Simulation summary

TiPdSi$_{2}$ (Pmn2$_{1}$, #31), (1 0 0) face, film 7.8 angstroms in thickness / DFT-PBEsol / density of states within about 0.2 eV of the Fermi energy: 0.468 states/eV per atom